First-principles data

formula	space group	functional	calculated least direct gap [eV]
KBaSb	P63/mmc	DFT-HSE06	1.05